Simulation summary

- Ti6RuTe2 (P-62m): PET-OMat-S (machine-learned potential) ΔEf -0.4 eV per atom
- Ca2Pd2CoNiP4 (C222): rVV10 (remark: doubtful: it includes the strain energy of another functional's geometry) ΔEf -0.7 eV per atom
- YAgO (P4/nmm): MS2 (remark: doubtful: it includes the strain energy of another functional's geometry) ΔEf -2.1 eV per atom
- MgYCu4 (F-43m): PET-OMat-S (machine-learned potential) ΔEf -0.2 eV per atom
- SrInAlTe4 (P4/nbm): PBEsol ΔEf -0.8 eV per atom
- CsIn4I5 (I4/m): LAK (remark: doubtful: it includes the strain energy of another functional's geometry) ΔEf -1.0 eV per atom
- AuAgCu (I4mm): PET-OMAD-S (machine-learned potential) ΔEf 0.0 eV per atom
- Zr2RuZn2 (I4/mmm): BEEF-vdW ΔEf -0.3 eV per atom
- LuTiSbO6 (P312): PBEsol ΔEf -2.6 eV per atom
- Os3As2 (P-3m1): rMS-RPBEl ΔEf 0.5 eV per atom
- ZnCd5Se2Te4 (P3m1): PBEsol ΔEf -0.4 eV per atom
- Ca4TaNbN6 (C2): r2SCAN ΔEf -1.4 eV per atom
- Cu2Al3 (P-3m1): MACE-MPA-0 (machine-learned potential) ΔEf -0.2 eV per atom
- Cu2IrMg (P4/mmm): AM05 (remark: doubtful: it includes the strain energy of another functional's geometry) ΔEf -0.1 eV per atom
- SrRuCdH6 (Cm): r2SCAN ΔEf -0.4 eV per atom
- CsRbNa2ZrTiO6 (Amm2): MACE-MPA-0 (machine-learned potential) ΔEf -2.6 eV per atom
- Ba4Pt4ZnCd3 (Imm2): r2SCAN ΔEf -0.7 eV per atom
- BaSr2Sc3Sn3H3 (R32): MS0 (remark: doubtful: it includes the strain energy of another functional's geometry) ΔEf -0.6 eV per atom
- SnAuAgIn (P42/mmc): r2SCAN ΔEf 0.0 eV per atom
- CuGeSb (P213): r2SCAN ΔEf 0.2 eV per atom
- Sc3Pd2Zn3Si (P-62m): TM ΔEf -0.6 eV per atom
- WMo (Cmmm): HSE06 (remark: doubtful: it includes the strain energy of another functional's geometry) ΔEf 0.0 eV per atom
- Pd2Sn2Se5S (Cm): LDA (remark: doubtful: it includes the strain energy of another functional's geometry) ΔEf -0.3 eV per atom
- LiLaTe2 (P-3m1): PBEsol ΔEf -1.3 eV per atom